PBEsol ΔSCF on r2SCAN+rVV10 geometries run on amorphous InGaZnO4 surface with OH at an areal density of 6.9 nm⁻², surface O atom (bonded to Zn and Ga, and to Si of the adsorbate; 0.4 Å below the adsorbate-free surface's top heavy atom) beside reacted SiHCl3 (split into Cl2HSi (on O) and Cl (on Ga)), coverage 0.86 per nm² (remark: its lab check passed, but had no case like this; one small patch, and a learned potential made the glass; the surface is metastable, as it has a lower form; other products may be lower) finished: O 1s XPS binding energy referred to the vacuum level of the surface before adsorption and calibrated to a single measured peak = 536.66 eV, E_B(O 1s) − E_B(substrate O 1s) = 2.02 eV
RPBE//r2SCAN+rVV10 run on hydroxylated alpha-Al2O3 (0001) surface with 15.3 bridging OH groups per square nanometre, reaction O-H* + Hf(OtBu)4 → O-Hf(OtBu)3* + tBuOH (first ligand exchange), 1.37 nm² cell (remark: r2SCAN+rVV10 missed its lab check on barriers; crowded by its periodic images) finished: barrier height referenced to the adsorbed state = 0.53 eV, TS energy vs. separated reactants = 2.53 eV, barrier for the back reaction of the adsorbed products = 0.56 eV
PBEsol run on TaSi2 (P6_222, hexagonal), off-center B on Ta's site (remark: not checked against measurements) finished: formation energy relative to the most stable B site in the extreme Ta-rich limit, where a native defect has zero formation energy = 5.55 eV, formation energy relative to the most stable B site in the extreme Si-rich limit, where a native defect has zero formation energy = 0.07 eV, relative formation energy of B (most stable site = 0) at chemical potentials midway between the two limits = 2.44 eV
r2SCAN run on ZrB2 (P6/mmm, hexagonal), dissolved Ni, rich limits set by the pure elements or spontaneous vacancies, ignoring other compounds (remark: this method missed its lab check; may not be converged with the cell's size; this route is in doubt) finished: equilibrium activation energy Q for diffusion via Zr vacancies in the Zr-rich limit, measured from its lowest-energy site = 13.72 eV, equilibrium activation energy Q for diffusion via Zr vacancies in the B-rich limit, measured from its lowest-energy site = 6.25 eV